formula, symmetry, system, theory, remark, result, lab value
Y3GaCu4O8, C2/m, -, DFT (PBEsol), doubtful, hole mass (harmonic mean over directions) 3.844 m_e, -
MoInO4, "Cmmm, orthorhombic", -, PBEsol+U+SOC, -, "hole mass (harmonic mean over directions) 1.407 m_e; largest spin moment on one atom 0.974 μB; largest orbital moment on one atom, in size 0.045 μB", -
VPt4, "I4/m, tetragonal", "(100) facet, 9.2 Å film", hybrid DFT (HSE06), -, density of states within about 0.2 eV of the Fermi level 0.467 states/eV per atom, -
Cu2GeS3, Imm2, -, DFT (r2SCAN), -, lattice constant a 3.747 Å; lattice constant b 11.11 Å; lattice constant c 5.278 Å, -
AuSn, "Pnma, orthorhombic", "(100) facet, 17.3 Å film", r2SCAN+rVV10, -, calculated band gap 0.00 eV, "bulk AuSn (B8_1, P63/mmc): band gap = 0 eV (a metal, no gap)"
Sc6PTe3Se2, "C2/m, monoclinic", "yttrium dopant on a scandium site (YSc) (site 2 of 2), 1 in 18", DFT (PBEsol), -, density of states within about 0.4 eV of the Fermi level 0.468 states/eV per atom, -
Sc2AlNbO7, "Cm, monoclinic", "(010) facet, 8.9 Å film", r2SCAN+rVV10, -, surface energy 1.46 J/m2, -
CrPt5As, "P4/mmm, tetragonal", "gold dopant on a platinum site (AuPt) (12-fold site), 1 in 20", SOGGA, -, density of states within about 0.4 eV of the Fermi level 0.748 states/eV per atom; spin polarisation near the Fermi level 67.17 %; net spin moment of the cell 13.48 μB; largest spin moment on one atom 2.976 μB, -
ordered Ba0.5Sr0.25Ca0.25Te, "P2/m, monoclinic", "bismuth dopant on a tellurium site (BiTe) (next to 3 Ba, 2 Ca and 1 Sr), 1 in 16", DFT (r2SCAN), -, lattice constant a 8.388 Å; lattice constant b 4.831 Å; lattice constant c 8.297 Å; mean distance from the doped site to its 6 nearest neighbours 3.462 Å; change in volume per atom 0.498 %, -
Mn2Ge, "P6_3/mmc, hexagonal", "silicon dopant on a germanium site (SiGe), 1 in 12", PBEsol+DMFT, -, largest lasting moment of a d shell in the paramagnet 2.623 μB; largest instantaneous moment of a d shell 3.007 μB, -
ordered In0.25Al0.75As0.25Sb0.75, "Cm, monoclinic", "(010) facet, 8.7 Å film", DFT (PBEsol), -, electron affinity 4.16 eV, -
Hf2RhAu3, P4mm, "(110) surface, 9.8 Å film", DFT (r2SCAN), -, work function 4.58 eV, -